With r2SCAN+U, we obtain for VAlLiF6 (P-31c) a mean V spin magnetic moment including the spin polarization it induces of 3 Bohr magnetons.